Calculated properties

Crystal & Symmetry & Case & Functional & Remark & Result \\
\hline
tetragonal YCuZn$_5$ & P4/mmm, #123 & - & r2SCAN & - & density 6.615 g/cc; mean nearest-neighbour distance 2.618 Å; unit cell dimension a 4.251 Å; unit-cell edge length c 6.660 Å; average first-shell bond length around the Zn site 2.875 Å \\
monoclinic Ti$_2$TaCu$_3$ & P2/m, #10 & - & HSE12+SOC & - & cell volume per atom 14.5 Å³/atom \\
trigonal ordered Sn$_{0.5}$Ge$_{0.5}$C$_2$ & P3m1, #156 & - & r2SCAN & without LO-TO splitting & highest optical phonon frequency at Γ 1219 cm-1 \\
Zr2Ir3In2 & R-3m & - & HSE06 & - & cell volume per atom 18.9 Å³/atom \\
cubic ZnPdP & F$\bar{4}$3m, #216 & - & PBEsol & - & heat of formation -0.24 eV atom⁻¹ \\
tetragonal SrCo$_2$Pb$_2$ & I4/mmm, #139 & - & PBEsol & - & heat of formation 0.10 eV atom⁻¹ \\
VFeSb & P63/mmc & +3% uniaxial strain along [1-100] & HSE06 & doubtful & spin polarization near the Fermi level 4.71 %; maximum local spin moment 2.569 Bohr magnetons \\
KScCdF6 & P312 & - & HSE06 & - & theoretical band gap E$_g$ 7.34 eV \\
cubic TiAg$_2$In & F$\bar{4}$3m, #216 & - & PET-OMAD-S (machine-learned potential) & - & cell volume per atom 17.5 Å³/atom \\
rhombohedral ordered Hg$_{0.4}$Zn$_{0.6}$S$_{0.2}$Se$_{0.8}$ & R3m, #160 & under biaxial strain of +3.6% in the (11$\bar{2}$0) plane, other dimensions fixed & r2SCAN & without LO-TO splitting & highest optical phonon frequency at Γ 277 cm-1 \\
trigonal GeSn$_2$ & P3m1, #156 & uniaxially strained by +3% along [0001] & LDA & - & average DOS within approximately ±0.4 eV of the Fermi level 0.152 states/eV per atom \\
MgCdHgZnO4 & Cm & - & PBEsol & - & cell volume per atom 14.0 Å³/atom \\
monoclinic TiV$_5$C$_4$N$_2$ & C2, #5 & - & PBEsol & doubtful: it relaxed to a cell whose proportions differ from the given one's by over 8% & polycrystalline longitudinal elastic wave velocity v$_l$ 10.02 km s⁻¹; polycrystalline shear wave velocity 5.964 km s⁻¹; Debye temperature from elastic wave velocities 951.9 K \\
orthorhombic CsCuSe & Cmcm, #63 & uniaxially strained by -1.2% along [100] & r2SCAN & - & cell volume per atom 36.5 Å³/atom \\
monoclinic CsKCd$_2$SPo$_2$ & Cm, #8 & +3.6% biaxial strain parallel to (001) & r2SCAN & - & cell volume per atom 38.9 Å³/atom \\
Cu2SiS3 & Cmc21 & +2% uniaxial strain along [100] & B3LYP & - & cell volume per atom 19.0 Å³/atom \\